Computed values

1. β-trisilicon tetranitride (space group P6<sub>3</sub>/m, #176), (0001) surface, 7.3 Å thick layer: DFT (PBEsol) ionization potential 5.81 eV
2. monoclinic ZrO2 (space group P21/c), (010) surface, 10.5 Å film: DFT (PBE) ionization potential 3.64 eV